crystal, space group, case, theory, remark, result
intermetallic BaSrAl₆, Amm2, H interstitial, r²SCAN, -, H binding energy (one added atom) 0.48 eV; lattice volume expansion due to a single hydrogen interstitial -1.4 Å³; change in the cell's net magnetic moment due to a single hydrogen interstitial 0.00 Bohr magnetons
H–Si–Si–CH₃ surface dimer under +1% strain, -, -, "Quantum ESPRESSO (PBE, equivalent core)", -, Si 2p chemical shift for the left atom 0.22 eV
DyMgCoNi3, R3m, species: N2, r²SCAN, -, energy released on N₂ uptake 6.71 eV per molecule; first-step N₂ uptake by mass 1.0 %
TiW2B4, Pmma, -, r²SCAN, -, formation enthalpy -0.69 eV per atom
Σ5(310) grain boundary in iridium with co-segregated calcium and oxygen, -, -, our DFT code (PBE), -, boundary energy σGB -1.91 J m⁻²; solute segregation energy ΔE_seg -2.56 eV per solute; embrittling energy 1.71 eV per solute
copper(I) vanadate, I-42m, -, r2SCAN+rVV10, -, V/N 11.3 Å³/atom
strained GaP:Mg with N_Mg = 1×10¹³ cm⁻³ and ε = +0.4%, -, -, VASP (PBEsol), -, binding energy Eb 44.9 meV; ⟨r²⟩^(1/2) 2.54 nm
intermetallic CuZn (112), P4/nmm, -, "learned potential, on a structure that it relaxed and DFT didn't", -, "MLIP adsorption energy of H (MLIP-relaxed structure, no DFT relaxation) -0.26 eV; adsorption energy of CH₃ predicted by a machine-learned interatomic potential on its own optimized structure, with no DFT optimization 0.95 eV; E_ads(H) − E_ads(CH₃) (ML potential energies and geometry, not DFT-relaxed) -1.21 eV"
chalcopyrite-type zinc tin antimonide, -, -, r2SCAN+rVV10, -, magnetic moment per atom 0.00 μB/atom
"GeO2, doped with 10^18 cm⁻³ Ga, grown at 700 °C with anion share 0.9", -, -, VASP (PBEsol with hybrid band edges), -, acceptor level EA 0.178 eV
"Si, doped with 10^18.7 cm⁻³ B and 10^19.5 cm⁻³ Sn, grown at 1200 °C", -, -, VASP (PBEsol), "in holes, at the solubility limit", log10 of the doping limit per cubic centimeter 20.23
WSe₂ grown at 1000 °C (anion share 0.6) with Ta at a doping level of 10^20.65 cm⁻³, -, -, HSE06 defect energies with mass action, -, log₁₀ of the valence-band hole concentration in cm⁻³ 20.65; dopant supersaturation -0.172 eV
intermetallic BaBi₂, Cmcm, -, r2SCAN+rVV10, -, formation enthalpy -0.79 eV per atom
Ba incorporated into Al₃Ga₃₃N₃₆, -, -, HSE06 momentum matrix elements and transition energies, -, radiative capture coefficient for electrons 0.138 10⁻¹³ cm³/s
CsLuO₂ (cesium lutetium oxide), P6₃/mmc, (0001)-oriented surface, r2SCAN+rVV10, -, semilocal EA -1.30 eV; ionization potential (semilocal DFT) 1.64 eV
B2 HfPt, Pm-3m, (211) surface, PBE, -, work function φ 3.82 eV